First-principles data

hybrid DFT (HSE06) run on NiAs-type BaO (space group P63/mmc) finished: calculated least direct gap = 3.84 eV, density = 6.23 g/cm³, energy above competing phases = 23 meV/atom; vs observed: BaO (NaCl type, Fm-3m): smallest direct gap = 3.98 eV (single crystal, 2 K, direct gap at X point); BaO (rock salt, Fm-3m): density = 5.992 g/cm³ (298 K, X-ray density)
DFT (r2SCAN) run on tetragonal Al2MnCr2Mo (space group P4mm) finished: calculated band gap = 0.00 eV
DFT (r2SCAN) run on monoclinic Li3InP2O8 (space group C2/m) finished: formation energy = -2.43 eV/atom
G0W0 from r²SCAN run on tetragonal Ga2SiTe (space group I-42d) finished: calculated band gap by G0W0 = 1.58 eV
DFT (r2SCAN) run on monoclinic GaAu11Ba (space group C2/m) finished: volume = 19.6 Å³/atom
hybrid DFT (HSE06) run on tetragonal BeCu2GeS4 (space group I-42m) finished: net magnetic moment = 0.00 μB/atom
DFT (r2SCAN) run on Fe8Ga (space group I4/mmm), (110) surface finished: adsorption energy of whole H2 in r2SCAN = -0.35 eV
r²SCAN+rVV10 run on wurtzite MgTe, fluorine at an interstitial site (F_i) (remark: may include the filling of a band, with the framework broken) finished: binding energy of one added F atom = 2.79 eV
DFT (r2SCAN) run on orthorhombic Al2BeSiN4(210) slab (space group Pmn21) finished: surface energy = 2.33 J/m2
r²SCAN+rVV10 run on orthorhombic NaCs3Te4 (space group Immm) finished: formation energy = -0.97 eV/atom
DFT (r2SCAN) run on tetragonal La2GeH2 (space group I4/mmm) finished: volume = 19.2 Å³/atom
DFT (r2SCAN) run on tetragonal Ru2YP2 (space group I4/mmm) finished: density = 7.54 g/cm³, energy above competing phases = -26 meV/atom, cohesive energy = 5.83 eV/atom, states at Fermi level = 0.38 per eV per atom